DFT results

According to r2SCAN, NaCd₃O₄ (No. 221) (remark: the magnetic order is undecided) has a largest atomic moment of 0.16 μB, a magnetisation of 0.08 T, a size of the spin polarisation at Fermi level of 29 % and a lead of parallel spins over the best other order of 3 meV per magnetic atom.

According to r2SCAN, Pr4CoNi (Pmc21) (remark: 4f moments left out) has a largest atomic moment of 1.18 μB, a magnetisation of 0.00 T, a size of the spin polarisation at Fermi level of 0.00 % and a lead of parallel spins over the best other order of -33 meV per magnetic atom.

At the r2SCAN+rVV10 level, Mg2ScCr3S8 (R-3m) shows a largest atomic moment of 2.78 μB, a magnetisation of 0.00 T and a lead of parallel spins over the best other order of -3 meV per magnetic atom.

According to r2SCAN+rVV10, La₃CuCl₃ (No. 214) (remark: the magnetic order is undecided) has a largest atomic moment of 0.06 μB, a magnetisation of 0.04 T, a size of the spin polarisation at Fermi level of 4 % and a lead of parallel spins over the best other order of 0.0 meV per magnetic atom.

At the r2SCAN+U level, CoTe6O13 (R-3) shows a largest atomic moment of 2.62 μB, a magnetisation of 0.00 T and a lead of parallel spins over the best other order of -3 meV per magnetic atom.

At the r2SCAN+U level, Fe₇Ti₅O₁₈ (No. 1) shows a largest atomic moment of 3.94 μB, a magnetisation of 0.74 T and a lead of parallel spins over the best other order of -43 meV per magnetic atom.

At the r2SCAN level, Ba₂AmTiO₆ (No. 123) shows a largest atomic moment of 4.43 μB and a magnetisation of 0.00 T.

At the r2SCAN level, Mn₃O₅(OH) (No. 8) shows a largest atomic moment of 3.11 μB, a magnetisation of 0.51 T and a lead of parallel spins over the best other order of -25 meV per magnetic atom.